Calculated properties

* Al$_3$CuP$_2$Se$_2$ [P$\bar{4}$m2, #115], under biaxial strain of -1% in the (001) plane: DFT-PBEsol strain energy E$_s$ 1.387 meV/atom, average in-plane stress (tensile positive) -1.075 GPa
* Ag$_2$SeS [Cm, #8]: PET-OMat-S (machine-learned potential) volume 21.4 Å³ per atom